Al0.54Hf0.26Si0.12Y0.08O1.69 glass / r²SCAN+rVV10 (remark: a learned potential made the glass) / specific mass: 5.26 g/cm^3
amorphous Ta2O5, O vacancy, mean over sites / HSE06 (remark: this method missed its lab check; a learned potential made the glass; only 3 of 12 sites gave a value) / ε_vert(+1→0) − E_VBM: 4.89 eV / E_C − E_t, vertical transition +1 → 0: 0.03 eV
amorphous As30Ge26Te44 / r²SCAN with HSE06's shift (remark: a learned potential made the glass; this method failed a lab check: Tauc gap, between like materials) / calculated Tauc band gap: 0.566 eV
Te0.56Ge0.44 glass / r²SCAN+rVV10 (remark: a learned potential made the glass) / specific mass: 5.46 g/cm^3